Pd6HfSn (Fm-3m) / HSE12s (remark: doubtful: it includes the strain energy of another functional's geometry) / mixing energy relative to Pd$_{3}$Sn and Pd$_{3}$Hf in the Pm-3m structure: 9.777 meV per atom
ZrHf$_{2}$Se$_{2}$Te$_{4}$ (P3m1, No. 156), -0.8% uniaxial strain parallel to [11-20] / rVV10 / lowest zone-centre optic mode frequency (negative when imaginary): 17.31 cm^-1
Ba2Ag5BiSe6 (C2/m) / PET-MAD-S 1.6+D3(BJ) (machine-learned potential) / heat of formation: -0.86 eV atom⁻¹
LaMg$_{2}$As$_{2}$ (P-3m1, No. 164) / r2SCAN+SOC / electronic density of states near the Fermi level (within about 0.2 eV): 0.358 states/eV per atom
Ti2TaNi (P4/mmm) / WC / electronic density of states near the Fermi level (within about 0.2 eV): 0.899 states/eV per atom / avg. Fermi velocity v$_{F}$: 2.405 10⁵ m/s
Zn2GeTe4 (I-42m) / PBEsol / bulk modulus B: 32 GPa
In$_{2}$Ag$_{3}$Cu (P2/m, No. 10) / PBEsol (remark: doubtful: it relaxed to a cell whose proportions differ from the given one's by over 8%) / aggregate compressional wave velocity V$_{P}$: 3.522 km s⁻¹ / transverse elastic wave velocity in the polycrystal: 1.339 km s⁻¹ / Debye temperature (elastic): 174.5 K
LaAg2GeSi (I4mm), +2.4% biaxial strain in the (001) plane / TPSS / electronic density of states near the Fermi level (within about 0.2 eV): 0.283 states/eV per atom
1T-tantalum(IV) sulfide, (0001) biaxial strain, ε = -1.2% / r2SCAN+D3(BJ) / unit-cell edge length a: 3.322 Å / unit cell dimension c: 5.956 Å / volumetric mass density: 7.147 g/cm3 / mean nearest-neighbour distance: 2.457 Å / shortest S nearest-neighbour distance: 2.457 Å / distance from sulfur to the furthest atom in its first coordination sphere: 2.457 Å; vs experiment: unstrained TaS2 (1s, P-3m1): density = 7.16 g/cm³ (x-ray); unstrained TaS2 (octahedral coordination, P-3m1): a = 3.36, c = 5.9 Å
Zr$_{3}$S$_{4}$Te$_{2}$ (P-3m1, No. 164), at 6 GPa / vdW-DF-cx / electronic density of states near the Fermi level (within about 0.2 eV): 0.268 states/eV per atom
Hf3TiSn2 (Fmm2) / PET-OMat-S (machine-learned potential) / atomic volume: 21.7 A^3/atom
CdPb$_{5}$S$_{6}$ (P-3m1, No. 164) / r2SCAN / electron effective mass: 0.27 m0